{"compound": "CdGeN2", "space_group": "P21/c, #14", "method": "DFT (PBE)", "volume [Å³ per atom]": 14.4}